Q: What does r2SCAN+rVV10 give for layered perovskite Sr5Ti4O13 (Ruddlesden-Popper) with 1 Al and 1 Nb in place of Ti for every 2 formula units (lowest arrangement found, stress-free, space group C2) (remark: not checked against measurements)?
A: The mean bond distance around Al is 1.918 angstrom, the minimum bond length around Al is 1.909 angstrom, the effective number of nearest neighbors around Al is 6, the maximum displacement d_max of Al from its ideal site is 0.01 angstrom and the maximum displacement d_max of O from its ideal site is 0.08 angstrom.

Task: estimate the HISS result for H_i near the a-La2O3/a-SiO2 interface (3.5 Å into the amorphous SiO2 from interface 2, bonded to 1 O at charge +1, bonded to 1 Si at charge -1, Fermi level at the VBM of amorphous La2O3, against H2 molecules) (remark: one site in one model; its depth differs with its charge; not checked against measurements).
Answer: E_form(q = -1) 4.54 eV

Task: estimate the r2SCAN result for sulfur hopping between interstitial positions in orthorhombic IrSi (space group #62) (on the way S takes a site of Si and pushes that atom out, at the highest saddle for diffusion in three dimensions, S next to 2 Si and 3 Ir).
Answer: Bader charge on S -1.02 e and sulfur atomic volume V from Bader partitioning 14.6 Å³

Q: What does PBEsol on HSE06 geometries give for Cl_O-Hf_Al in α-Al2O3 (charge +1, spin 1/2, about C1 symmetry, nucleus: Al with 6 O at 1.84 to 2.00 Å, 3.48 Å from the atom with the most spin) (remark: the isotropic part lacks core polarization)?
A: The ²⁷Al isotropic hyperfine coupling constant is 28.5 MHz and the ²⁷Al anisotropic hyperfine constant b (A∥ = a + 2b) is 1.61 MHz.

Q: What does HSE06 ΔSCF on r2SCAN+rVV10 geometries give for an O atom (bonded to H and C, and to Si of the surface) of intact adsorbed MeOH on unterminated 4H-SiC(11-20) surface (coverage 0.93 per nm²) (remark: at best metastable, as a reacted form is lower)?
A: The EB(O 1s) (adsorbate-free surface E_vac = 0, calibrated to one experimental line) is 539.22 eV.

Q: What does optB88-vdW on rev-vdW-DF2 geometries give for an ordered monolayer of the phosphonic acid C8H19O3P (R-PO(OH)2 → RPO3* + H2, R = octyl) on unmodified silver (111) (4.63 molecules per nm², 1 per cell) (remark: not checked against measurements)?
A: The monolayer formation energy per molecule from the uncoated substrate and the vapor (negative values favorable) is -0.63 eV.

Q: What does PBE0-D3(BJ)/SMD//B3LYP-D4 give for the Si-N cleavage reaction in the SiN_x wet etch by aqueous HF (model cluster Si(OH)3-NH2) (4 further explicit waters, etchant at 1 mol/L, associative path) (remark: this method missed its lab check; the change with temperature is unreliable; ωB97M-V's Si-N barriers are far below those from measured etch rates)?
A: The decadic logarithm of the Eyring–Polanyi rate per bond in s⁻¹ at 80 °C with etchant at 1 mol dm⁻³ is 9.4.

Task: estimate the PBEsol ΔSCF on r2SCAN+rVV10 geometries result for a surface Ta atom (bonded to H and 10 Ta, and to N of the adsorbate; level with the adsorbate-free surface's top heavy atom) beside the adsorbed product of the step NH3 → NH2* + H* (NH3 dissociates at a bond to H) on bare Ta(110) (coverage 0.81 per nm²) (remark: the product may have lower forms).
Answer: Ta 4f7/2 core-level binding energy relative to EF (calibrated against one experimental peak) 22.11 eV and ΔEB(Ta 4f7/2) relative to the substrate line 0.55 eV

Task: estimate the HSE06 result for an As vacancy near the heterointerface of In0.5Ga0.5P grown pseudomorphically on GaAs(001) (7.7 Å into the GaAs from interface 1, at a site bonded to 4 Ga) (remark: one site in one model; the defect moves or rebonds away from this site).
Answer: net spin moment of the cell at charge -2 1 μ_B, R_min(Ga-Ga) across the vacancy (charge -2) 2.47 angstrom and maximum Hirshfeld spin moment on a single atom (Ga), charge state -2 0.19 μ_B

Q: What does RPBE on r2SCAN geometries give for B_Ru in a-Ru50Zr50 (mean over sites) (remark: not checked against measurements; a learned potential made the glass; sites were chosen for an easy hop of the host's atom)?
A: The barrier to jump into a neighbouring Ru vacancy is 1.06 eV.

Task: estimate the r2SCAN+rVV10//rev-vdW-DF2 result for the reaction Hf(NH2)F4* → Hf(NH2)F3* + F* on Hf/N-terminated HfN(100) (remark: the same calculation in rev-vdW-DF2 missed its lab check).
Answer: reaction barrier measured from the adsorbed reactant 1.45 eV

Q: What does rev-vdW-DF2 give for the band of the bend of OH bonded to Si (mixed with the Si-O stretch of O bonded to Mg and Si; one mode per cell) at the reacting site after the step O-SiMe3* + MgCp2 → O-Mg(C5H5)* + Si(C5H5)Me3 (earlier: SiMe3(NMe2) binds at O-H and loses NMe2 as HNMe2) on α-cristobalite SiO2(101) with 4.9 single silanols per nm² (1.6 nm² cell) (remark: not checked against measurements; the product may have lower forms)?
A: The IIR per cell (E ⊥ surface) is 61 km/mol.

Task: estimate the PBEsol on HSE06 geometries result for interstitial C in diamond-cubic Ge (space group Fd-3m) (at the measured lattice, charge +1, spin 1/2, about C2v symmetry, nucleus: Ge with 4 Ge at 2.43 to 2.45 Å, 3.44 Å from the atom with the most spin, mean of 4 alike) (remark: the isotropic part lacks core polarization).
Answer: isotropic component of the germanium-73 hyperfine tensor -11.8 MHz and anisotropic ⁷³Ge hyperfine coupling constant b (A∥ = a + 2b) -1.55 MHz

Q: What does r2SCAN give for Ru on Zn's site in zinc-blende ZnS (space group F-43m)?
A: The Bader charge of the Ru atom in charge state +2 is 0.85 e, the Bader charge of the Ru atom in charge state +1 is 0.78 e and the Bader charge of the Ru atom in charge state -1 is 0.49 e.

Q: What does r2SCAN give for cubic ZrN (space group #225) (under a constant hydrostatic pressure of 8 GPa, in tension along [111], other stresses relaxed, stress and strain counted from the hydrostatic state)?
A: The minimum acoustic wave modulus ρv_min² (15% strain in tension) is 77.1 GPa and the minimum acoustic wave modulus ρv_min² (20% strain in tension) is 23.6 GPa.

Q: What does HSE06 ΔSCF on r2SCAN+rVV10 geometries give for a C atom (bonded to O and Mo; one of 5 alike) of intact adsorbed Mo(CO)6 on bare (10-10) face of GaN (coverage 1.01 per nm²) (remark: its lab check passed, but had no case like this; less sure, as electrons probably drifted into a level that the hole pulls down)?
A: The EB(C 1s) (adsorbate-free surface E_vac = 0, calibrated to one experimental line) is 292.41 eV.

Task: estimate the binary-encounter-Bethe (BEB) theory on G0W0 levels//ωB97X-D3(BJ) result for gaseous BaH (name: barium monohydride) (remark: not checked against measurements; too low, as an outer core shell is left out).
Answer: total electron impact ionisation cross-section at 50 eV 8.05 Å², total electron impact ionisation cross-section at 70 eV 6.97 Å², total electron impact ionisation cross-section at 100 eV 5.77 Å², total electron impact ionisation cross-section at 200 eV 3.68 Å², total electron impact ionisation cross-section at 500 eV 1.84 Å² and total electron impact ionisation cross-section at 1000 eV 1.04 Å²

Q: What does rev-vdW-DF2 give for an ordered monolayer of the carboxylic acid C3H6O2 (R-COOH → RCOO* + ½ H2, R = ethyl) on bare Ni(111) (remark: this kind of calculation missed its lab check)?
A: The most favourable monolayer density in terms of energy per molecule (of 3.85, 4.81 and 5.5) is 4.81 molecules/nm².

Task: estimate the r2SCAN+rVV10 result for Sr- and Nb-codoped o-ZrO2 (Pca2₁), Sr at 6.25% and Nb at 12.5% of the cation sublattice (stress-free, one quasi-random Zr26Nb4Sr2O64 cell) (remark: not checked against measurements).
Answer: mean optical dielectric constant 5.15

Q: What does r2SCAN ΔSCF give for Ba on Hf's site next to Sn on Hf's site in monoclinic HfO2 (space group P21/c) (charge -2, atom: O with 1 Sn at 1.95 Å, 1 Hf at 2.02 Å and 1 Ba at 2.39 Å, 1.9 Å from the defect) (remark: such values missed their lab check)?
A: The O 1s core-level shift relative to the same site in the perfect crystal is -0.81 eV, the O 1s core-level binding energy shift relative to the average over O sites in the perfect crystal is -1.05 eV, the initial-state O 1s binding-energy shift with respect to the corresponding site in the pristine crystal is -0.81 eV and the final-state term of the O 1s CLS (referenced to the equivalent site in the defect-free bulk) is 0.00 eV.

Q: What does LC-ωPBE-D3(BJ)/SMD//B3LYP-D4 with no outer waters give for the aqueous conversion of [Hg(C2H3N3)2(H2O)3]²⁺ (distorted square pyramidal, singlet, ligand bound by 2 ring N, protonated at ring N ×2) to [Hg(C2H3N3)2(H2O)]²⁺ (T-shaped, singlet, ligand bound by 2 ring N, protonated at ring N ×2) (balanced by liquid water; ligand, in any protonation state: 1,2,4-triazole) (remark: not checked against measurements; a structure keeps a stray imaginary mode)?
A: The standard Gibbs energy change (ΔG°, 25 °C) is -14.7 kJ/mol.

Q: What does HSE06 give for Cr on Ga's site in GaAlSb2 (space group P-4m2) (an ordered alloy) (remark: this method missed its lab check on levels)?
A: The ZPL position for electron capture by a center of charge 0 is 0.73 eV, the relaxation energy E_rel (electron capture, initial charge 0) is 0.15 eV, the avg. phonon energy (e⁻ capture at q = 0) is 20 meV, the lower bound on the Huang–Rhys factor S for electron capture in charge state 0 is 7.9, the classical activation energy for non-radiative electron capture by a centre of charge 0 is 0.54 eV and the PL band maximum ħω_max for radiative capture of a CBM electron in charge state 0 is 0.58 eV.

Q: What does r2SCAN+rVV10//rev-vdW-DF2 give for SiH3SiH2SiH2 adsorbed on Si-terminated CoSi2(111) precovered with 3.4 (EtCp) per nm² (1.49 nm² cell) (remark: the same calculation in rev-vdW-DF2 missed its lab check on clean surfaces; the layer has a lower arrangement that the search missed)?
A: The formation energy relative to SiH4(g) and H2(g) is -0.07 eV.

Task: estimate the rev-vdW-DF2 result for the band of the bend of CH bonded to two C, Pt and Ru (mixed with the C-C stretch of CH bonded to two C, Pt and Ru; the 2nd highest in wavenumber of 8 such; 2 modes per cell) at the reacting site after the step Pt(MeCp)Me3 → C9H15Pt* + H* (Pt(MeCp)Me3 dissociates at a C-H bond of the ring's methyl) on bare Ru(0001) (1.0 nm² cell) (remark: such values missed their lab check in r2SCAN+rVV10; the product may have lower forms).
Answer: intensity-weighted mean harmonic frequency 1279 cm⁻¹